interstitial H in amorphous Sn-Zn oxide (Sn:Zn = 1:2); HISS (remark: a learned potential made the glass; not checked against measurements; only 6 of 18 sites gave a value; in r2SCAN it would probably ionise first at some sites); standard deviation over sites of the lowest single-hop barrier, charge -1, from H on metal to a hydroxyl 0.30 eV
O interstitial in 1:2:1 (In:Ga:Zn) amorphous In-Ga-Zn oxide; HISS (remark: a learned potential made the glass; not checked against measurements; it may sooner change its charge at most sites; a lower hop is often missed); standard deviation over sites of the lowest single-hop barrier (charge 0, the O-O bond passes to another pair of O) 0.30 eV
a-In-Ga-O (In:Ga = 1:2) containing an Cl_i defect; HSE06 (relaxed in HSE06) (remark: a learned potential made the glass; not checked against measurements; a lower hop is often missed; one hop doesn't show how mobile it is); site-to-site σ of the lowest single-hop barrier, Cl moving in charge state -1 0.54 eV
V_O in a-In-Ga-Zn-O (In:Ga:Zn = 2:1:3); HSE06 (relaxed in HSE06) (remark: a learned potential made the glass; not checked against measurements); site-to-site standard deviation of the minimum single-hop vacancy migration barrier, q = +2 0.34 eV
V_O defect in amorphous In-Y oxide, In/Y = 5/1; DD-PBE0 (remark: a learned potential made the glass; not checked against measurements; only 6 of 12 sites gave a value; in r2SCAN it would probably ionise first at most sites; a larger cell would probably lower r2SCAN's barrier at most sites); site-to-site standard deviation of the minimum single-hop vacancy migration barrier, q = 0 0.43 eV
V_O in a-In-Hf-Zn-O (In:Hf:Zn = 3:1:2); DFT (r2SCAN) (remark: a learned potential made the glass; not checked against measurements); site-to-site standard deviation of the minimum single-hop vacancy migration barrier, q = +2 0.25 eV
H-occupied O vacancy in amorphous In-Al oxide with In:Al = 2:1; hybrid DFT (HSE06) (remark: a learned potential made the glass; not checked against measurements; in r2SCAN it would probably ionise first at some sites); std. dev. of the lowest single-hop energy barrier over sites, H migration among metal sites, charge state +1 0.38 eV
interstitial O in amorphous In-Ga-Zn oxide (In:Ga:Zn = 1:4:1); HSE06 (relaxed in HSE06) (remark: a learned potential made the glass; not checked against measurements; it may sooner change its charge at some sites; a lower hop is often missed); standard deviation over sites of the lowest single-hop barrier (charge -2, the spare oxide ion moves on) 0.33 eV
an O vacancy holding one H in amorphous In-W oxide (In:W = 14:1); DD-PBE0 (remark: a learned potential made the glass; not checked against measurements; only 4 of 12 sites gave a value; in r2SCAN it would probably ionise first at some sites); standard deviation over sites of the lowest single-hop barrier (charge +1, the O about the H rearrange) 0.16 eV